Relaxed structures from a DFT study of the etch step SF4(g) → F (on 1 W) + SF3 (on 1 O) (SF4 breaking its S-F bond) on bare monoclinic WO3(001)

They can include metastable forms and reference structures, such as a clean host or a free molecule. Learned potentials proposed many of the starting structures, and made any amorphous part.

A slab (F4O96SW32), relaxed in r2SCAN+rVV10 with the first 64 atoms held:
133
Lattice="10.4162 0 0 -0.0416 10.4161 0 0 0 32.5" pbc="T T F"
O 4.424 1.112 6
O 9.318 1.441 6.007
O 9.612 6.32 6
O 4.089 6.649 6.007
W 4.149 1.048 7.661
W 9.277 1.123 7.662
O 8.126 4.812 7.746
O 2.88 4.854 7.699
W 4.048 6.331 7.662
W 9.336 6.256 7.661
O 2.897 10.02 7.746
O 8.067 10.062 7.699
O 2.665 2.281 7.782
O 5.561 5.127 7.781
O 7.852 7.489 7.782
O 0.332 10.335 7.781
O 7.856 2.3 8.171
O 0.109 2.528 8.24
O 5.28 2.561 8.194
O 0.368 5.108 8.168
O 2.628 7.508 8.171
O 5.297 7.737 8.24
O 0.051 7.769 8.194
O 5.555 10.316 8.168
W 1.564 3.659 8.407
W 6.673 3.763 8.408
W 6.751 8.867 8.407
W 1.444 8.971 8.408
O 9.296 0.739 9.964
O 3.805 1.02 9.976
O 4.067 5.947 9.964
O 8.992 6.228 9.976
O 1.916 3.687 10.095
O 6.723 4.072 10.104
O 7.103 8.895 10.095
O 1.494 9.28 10.104
W 4.215 0.994 11.665
W 9.344 1.102 11.664
O 0.459 2.131 11.727
O 5.624 2.179 11.666
O 8.207 2.538 11.728
O 0.05 4.708 11.725
W 9.402 6.202 11.665
W 4.115 6.31 11.664
O 5.646 7.339 11.727
O 0.395 7.387 11.666
O 2.979 7.746 11.728
O 5.237 9.916 11.725
O 3.039 2.491 12.233
O 5.211 4.751 12.222
O 2.626 5.152 12.223
O 8.226 7.699 12.233
O -0.018 9.959 12.222
O 7.813 10.36 12.223
W 1.601 3.622 12.293
W 6.707 3.693 12.293
O 7.883 5.107 12.284
W 6.788 8.83 12.293
W 1.478 8.902 12.293
O 2.654 10.315 12.284
O 4.554 1.029 13.857
O 9.432 1.367 13.868
O 9.741 6.237 13.857
O 4.203 6.575 13.868
O 6.739 3.253 13.976
O 1.201 3.588 13.987
O 1.51 8.461 13.977
O 6.391 8.794 13.988
W 9.464 0.916 15.548
W 4.154 0.986 15.548
O 3.069 4.715 15.547
W 4.235 6.125 15.548
O 8.252 9.923 15.547
O 2.719 2.122 15.602
O 8.324 4.672 15.621
O 5.744 5.086 15.621
W 9.345 6.193 15.561
O 7.917 7.34 15.627
O 3.098 9.874 15.604
O 0.515 10.292 15.618
O 7.967 2.083 16.109
O 5.29 2.491 16.115
O 0.495 5.122 16.118
O 2.741 7.291 16.114
O 0.076 7.702 16.13
O 5.678 10.335 16.106
O 0.131 2.44 16.184
W 6.819 3.509 16.174
W 1.542 3.613 16.171
O 5.321 7.65 16.179
W 1.598 8.722 16.176
W 6.726 8.827 16.177
O 9.436 0.532 17.714
O 3.845 0.914 17.745
O 4.22 5.758 17.733
O 9.059 6.134 17.766
O 1.989 3.578 17.852
O 6.858 3.867 17.875
O 7.123 8.824 17.872
O 1.677 9.114 17.875
W 9.5 0.853 19.407
W 4.198 0.951 19.433
W 4.279 6.053 19.432
O 0.169 4.664 19.55
W 9.432 6.157 19.464
O 0.461 7.319 19.467
O 0.492 2.025 19.612
O 5.652 2.067 19.597
O 8.327 2.323 19.652
O 5.669 7.25 19.656
O 3.103 7.535 19.698
O 5.322 9.902 19.701
O 8.288 7.576 20.014
O 0.123 9.884 20.035
O 3.101 2.332 20.065
W 1.612 3.563 20.138
O 5.355 4.675 20.057
O 2.799 5.024 20.085
O 8.026 4.974 20.077
W 1.667 8.701 20.129
O 7.986 10.245 20.09
W 6.908 3.499 20.156
W 6.812 8.774 20.161
O 2.814 10.186 20.158
F 9.869 6.121 21.636
O 6.878 3.193 21.818
O 1.288 3.514 21.794
O 1.517 8.363 21.792
O 6.592 8.693 21.84
S 9.498 7.588 22.803
F 8.252 6.774 23.21
F 0.109 6.908 23.723
F 9.198 8.712 23.897

A slab (F4O96SW32), relaxed in r2SCAN+rVV10 with the first 64 atoms held:
133
Lattice="10.4162 0 0 -0.0416 10.4161 0 0 0 32.5" pbc="T T F"
O 4.424 1.112 6
O 9.318 1.441 6.007
O 9.612 6.32 6
O 4.089 6.649 6.007
W 4.149 1.048 7.661
W 9.277 1.123 7.662
O 8.126 4.812 7.746
O 2.88 4.854 7.699
W 4.048 6.331 7.662
W 9.336 6.256 7.661
O 2.897 10.02 7.746
O 8.067 10.062 7.699
O 2.665 2.281 7.782
O 5.561 5.127 7.781
O 7.852 7.489 7.782
O 0.332 10.335 7.781
O 7.856 2.3 8.171
O 0.109 2.528 8.24
O 5.28 2.561 8.194
O 0.368 5.108 8.168
O 2.628 7.508 8.171
O 5.297 7.737 8.24
O 0.051 7.769 8.194
O 5.555 10.316 8.168
W 1.564 3.659 8.407
W 6.673 3.763 8.408
W 6.751 8.867 8.407
W 1.444 8.971 8.408
O 9.296 0.739 9.964
O 3.805 1.02 9.976
O 4.067 5.947 9.964
O 8.992 6.228 9.976
O 1.916 3.687 10.095
O 6.723 4.072 10.104
O 7.103 8.895 10.095
O 1.494 9.28 10.104
W 4.215 0.994 11.665
W 9.344 1.102 11.664
O 0.459 2.131 11.727
O 5.624 2.179 11.666
O 8.207 2.538 11.728
O 0.05 4.708 11.725
W 9.402 6.202 11.665
W 4.115 6.31 11.664
O 5.646 7.339 11.727
O 0.395 7.387 11.666
O 2.979 7.746 11.728
O 5.237 9.916 11.725
O 3.039 2.491 12.233
O 5.211 4.751 12.222
O 2.626 5.152 12.223
O 8.226 7.699 12.233
O -0.018 9.959 12.222
O 7.813 10.36 12.223
W 1.601 3.622 12.293
W 6.707 3.693 12.293
O 7.883 5.107 12.284
W 6.788 8.83 12.293
W 1.478 8.902 12.293
O 2.654 10.315 12.284
O 4.554 1.029 13.857
O 9.432 1.367 13.868
O 9.741 6.237 13.857
O 4.203 6.575 13.868
O 6.744 3.252 13.976
O 1.202 3.589 13.988
O 1.515 8.458 13.975
O 6.387 8.795 13.987
W 9.467 0.912 15.547
W 4.152 0.992 15.547
W 4.239 6.122 15.548
O 8.249 9.925 15.541
O 2.716 2.125 15.599
O 3.07 4.712 15.55
O 8.325 4.674 15.63
O 5.748 5.084 15.616
W 9.343 6.201 15.562
O 7.915 7.342 15.622
O 3.1 9.877 15.606
O 0.516 10.289 15.611
O 7.969 2.081 16.116
O 5.292 2.495 16.105
O 0.496 5.121 16.115
O 2.747 7.287 16.12
O 0.078 7.702 16.124
O 5.671 10.339 16.107
O 0.132 2.439 16.185
W 6.825 3.508 16.174
W 1.538 3.615 16.171
O 5.322 7.649 16.182
W 1.606 8.72 16.175
W 6.721 8.833 16.172
O 9.447 0.509 17.717
O 3.838 0.945 17.747
O 4.237 5.735 17.732
O 9.069 6.149 17.76
O 1.979 3.58 17.858
O 6.85 3.857 17.879
O 7.123 8.842 17.863
O 1.681 9.116 17.868
W 9.518 0.831 19.411
W 4.172 0.969 19.439
W 4.3 6.051 19.427
O 0.167 4.667 19.542
W 9.408 6.21 19.468
O 0.477 7.309 19.481
O 0.493 2.022 19.606
O 5.648 2.069 19.642
O 8.333 2.314 19.639
O 5.684 7.249 19.626
O 3.121 7.525 19.679
O 5.322 9.918 19.68
O 8.277 7.597 19.962
O 0.142 9.876 20.044
O 3.083 2.345 20.063
W 6.92 3.484 20.144
W 1.586 3.597 20.108
O 5.369 4.675 20.077
O 2.805 5.018 20.085
O 8.033 4.968 20.054
O 7.992 10.249 20.111
W 1.685 8.683 20.153
W 6.789 8.803 20.158
O 2.826 10.187 20.157
F 9.806 6.171 21.609
O 6.967 3.216 21.822
O 1.221 3.543 21.779
O 1.605 8.343 21.803
O 6.533 8.684 21.824
S 9.478 4.622 22.771
F 8.278 5.438 23.3
F 0.159 5.28 23.625
F 9.269 3.465 23.837
